First-principles data

According to r2SCAN+rVV10, the reaction Ru(dmbd)(CO)2* + H2 → RuH(CO)2(dmbd·H)* on amorphous HfO₂ with 6.7 OH sites per square nanometer on which Ru(dmbd)(CO)₃ has released CO to leave adsorbed Ru(dmbd)(CO)₂ (1.19 nm² periodic slab model) (remark: not checked against measurements; one patch of a glass that a learned potential made; the precursor's own reaction is doubtful) has an activation barrier relative to the adsorbed state of 1.60 eV, an ETS relative to the separated reactants of 1.47 eV and a reaction energy from the separated reactants to the adsorbed products of -0.58 eV.
According to r2SCAN+rVV10, the reaction MoOCl4 → MoCl4* + O* (in which further bonds part too) on (111) face of TiN with a complete fluorine adlayer in the bulk-continuation nitrogen sites (0.93 nm² periodic slab model) (remark: this method missed its lab check on barriers; a structure isn't fully relaxed; its electronic state is in doubt; other bonds change too; the path was followed in a higher electronic state; the saddle may be that of another motion) has an ETS relative to the separated reactants of -1.05 eV and a largest local barrier along the path, from an on-path minimum of 1.05 eV.
According to transition-state theory on r2SCAN+rVV10, tricarbonyl(cycloheptatriene)molybdenum adsorbed on a full inhibitor layer of butanal (bound by butanal → C4H7O* + ½ H2; 4.0 per nm²), less one molecule per cell, on clean (110) surface of tungsten (cell footprint 1.48 nm², gas pressure set to 10 Pa) (remark: not checked against measurements; the adsorbed molecule has taken so much charge that it has all but reacted; the inhibitors move aside, over an unknown barrier; with estimated vibrations) has a log10 θeq of the intact molecule at 250 °C, neglecting reactions of 0.0.
At the transition-state theory on optB88-vdW//r2SCAN+rVV10 level, the reaction Ru(tmm)(CO)3 → Ru(tmm)(CO)2* + CO* (Ru(tmm)(CO)3 = tricarbonyl(trimethylenemethane)ruthenium) at a full inhibitor layer of 1,3-dimethylimidazol-2-ylidene (bound by IMe → C5H7N2* + ½ H2; 3.4 per nm²) on clean (111) surface of copper (cell footprint 1.48 nm², gas pressure set to 10 Pa) (remark: not checked against measurements; an unconfirmed saddle; with estimated vibrations) shows a log10 of the net turnover frequency in s⁻¹ at 150 °C, neglecting competing reactions of -13.9.
According to transition-state theory on r2SCAN+rVV10, (tert-butylimido)tris(dimethylamido)tantalum adsorbed on a full inhibitor layer of (dimethylamino)trimethylsilane (bound by SiMe3(NMe2) + H* → SiC3H9* + C2H7N; 2.8 per nm²) on non-crystalline SiO₂ with 4.1 surface OH groups per square nanometer (cell footprint 1.45 nm², gas pressure set to 10 Pa) (remark: not checked against measurements; one patch of a glass that a learned potential made; the slab has a lower form; with estimated vibrations) has a log10 θeq of the intact molecule at 250 °C, neglecting reactions of -10.3.
According to transition-state theory on r2SCAN+rVV10, bis(acetylacetonato)dicarbonylruthenium adsorbed on a full inhibitor layer of acetylacetone (enol) (bound by Hacac → C5H7O2* + ½ H2; 2.5 per nm²), less one molecule per cell, on clean (0001) surface of ruthenium (cell footprint 1.57 nm², gas pressure set to 10 Pa) (remark: not checked against measurements; with estimated vibrations) has a log10 θeq of the intact molecule at 250 °C, neglecting reactions of 0.0.